Computed values

G₀W₀@r²SCAN gives In<sub>2</sub>SbP<sub>2</sub>F<sub>12</sub>Cl<sub>3</sub> (space group No. 1) (gap: G0W0) a computed G0W0 direct quasiparticle gap of 6.87 eV.
G₀W₀@r²SCAN gives CaO<sub>2</sub> (calcium oxide) (space group No. 15) (gap: G0W0) a computed G0W0 direct quasiparticle gap of 7.09 eV.
G₀W₀@r²SCAN predicts that Li<sub>4</sub>Al<sub>3</sub>NbO<sub>8</sub> (lithium aluminum niobium oxide) (space group No. 160) (gap: G0W0) has a computed G0W0 direct quasiparticle gap of 3.25 eV.
G₀W₀@r²SCAN predicts that SrY2O4 (space group Pnma) has a computed G0W0 direct quasiparticle gap of 6.05 eV.
G₀W₀@r²SCAN gives Cs2NdIO6 (space group Fm-3m) (gap: G0W0) (remark: 4f levels left out) a computed G0W0 direct quasiparticle gap of 4.49 eV.
G₀W₀@r²SCAN predicts that BaNbF7 (space group P21/m) (gap: G0W0) has a computed G0W0 direct quasiparticle gap of 8.93 eV.
G₀W₀@r²SCAN predicts that BaTe<sub>3</sub>O<sub>8</sub> (space group No. 84) (gap: G0W0) has a computed G0W0 direct quasiparticle gap of 4.48 eV.
G₀W₀@r²SCAN gives Sr<sub>9</sub>Y<sub>2</sub>O<sub>12</sub> (strontium yttrium oxide) (space group No. 164) (gap: G0W0) a computed G0W0 direct quasiparticle gap of 5.82 eV.
G₀W₀@r²SCAN gives HfTiSn<sub>2</sub>O<sub>6</sub> (hafnium titanium tin oxide) (space group No. 146) (gap: G0W0) a computed G0W0 direct quasiparticle gap of 3.59 eV.
G₀W₀@r²SCAN gives Ba<sub>3</sub>In<sub>2</sub>O<sub>6</sub> (barium indium oxide) (space group No. 139) a computed G0W0 direct quasiparticle gap of 3.17 eV.
G₀W₀@r²SCAN gives Na2MgNb4O8 (space group P2/c) a computed G0W0 direct quasiparticle gap of 2.48 eV.
G₀W₀@r²SCAN predicts that MoO<sub>3</sub> (molybdenum oxide) (space group No. 99) (gap: G0W0) has a computed G0W0 direct quasiparticle gap of 1.87 eV.
G₀W₀@r²SCAN predicts that SrSbO<sub>3</sub> (space group No. 148) (gap: G0W0) has a computed G0W0 direct quasiparticle gap of 3.34 eV.
G₀W₀@r²SCAN gives Na<sub>3</sub>TlF<sub>6</sub> (sodium thallium fluoride) (space group No. 146) (gap: G0W0) a computed G0W0 direct quasiparticle gap of 7.53 eV.
G₀W₀@r²SCAN predicts that GaAl(H<sub>2</sub>S)BrCl<sub>5</sub>·H<sub>2</sub>O (space group No. 2) has a computed G0W0 direct quasiparticle gap of 7.23 eV.
G₀W₀@r²SCAN predicts that Na<sub>2</sub>CaNb<sub>4</sub>O<sub>8</sub> (sodium calcium niobium oxide) (space group No. 189) (gap: G0W0) has a computed G0W0 direct quasiparticle gap of 2.43 eV.
G₀W₀@r²SCAN predicts that Bi<sub>2</sub>O<sub>6</sub>S (space group No. 15) (gap: G0W0) has a computed G0W0 direct quasiparticle gap of 4.72 eV.
G₀W₀@r²SCAN predicts that (C<sub>2</sub>H<sub>6</sub>)(CH<sub>4</sub>)(HCl)<sub>2</sub>(PBrF<sub>2</sub>) (space group No. 1) (gap: G0W0) has a computed G0W0 direct quasiparticle gap of 8.83 eV.
G₀W₀@r²SCAN gives NaZn2(HPO4)(PO4) (space group P-1) a computed G0W0 direct quasiparticle gap of 7.79 eV.
G₀W₀@r²SCAN predicts that Dy<sub>2</sub>MgTiO<sub>6</sub> (dysprosium magnesium titanium oxide) (space group No. 14) (gap: G0W0) (remark: 4f levels left out) has a computed G0W0 direct quasiparticle gap of 5.77 eV.
G₀W₀@r²SCAN gives Cs<sub>3</sub>SbF<sub>6</sub> (space group No. 146) (gap: G0W0) a computed G0W0 direct quasiparticle gap of 7.79 eV.
G₀W₀@r²SCAN gives AlH<sub>2</sub>SICl<sub>2</sub> (space group No. 4) (gap: G0W0) a computed G0W0 direct quasiparticle gap of 7.10 eV.
G₀W₀@r²SCAN predicts that TaBi<sub>2</sub>YBa<sub>4</sub>O<sub>12</sub> (space group No. 10) has a computed G0W0 direct quasiparticle gap of 2.36 eV.
G₀W₀@r²SCAN gives Ta2O3Br3 (space group Pmmm) (gap: G0W0) a computed G0W0 direct quasiparticle gap of 2.42 eV.
G₀W₀@r²SCAN gives NaSbO<sub>2</sub> (space group No. 29) (gap: G0W0) a computed G0W0 direct quasiparticle gap of 5.25 eV.
G₀W₀@r²SCAN predicts that AlCaGeCl<sub>7</sub> (space group No. 143) (gap: G0W0) has a computed G0W0 direct quasiparticle gap of 7.71 eV.
G₀W₀@r²SCAN gives Rb7GaP8O24 (space group P1) (gap: G0W0) (remark: may be a smaller cell's indirect gap) a computed G0W0 direct quasiparticle gap of 7.81 eV.
G₀W₀@r²SCAN predicts that Nd2AlTiO5N (space group P21/m) (gap: G0W0) (remark: 4f levels left out) has a computed G0W0 direct quasiparticle gap of 3.42 eV.
G₀W₀@r²SCAN gives Y<sub>2</sub>Ge<sub>2</sub>O<sub>7</sub> (space group No. 12) (gap: G0W0) a computed G0W0 direct quasiparticle gap of 6.81 eV.
G₀W₀@r²SCAN gives SiO<sub>4</sub>Se (space group No. 12) a computed G0W0 direct quasiparticle gap of 7.27 eV.
G₀W₀@r²SCAN predicts that NaNO (space group No. 14) has a computed G0W0 direct quasiparticle gap of 7.04 eV.
G₀W₀@r²SCAN gives Bi2Zn3O6 (space group I-43m) (gap: G0W0) a computed G0W0 direct quasiparticle gap of 4.34 eV.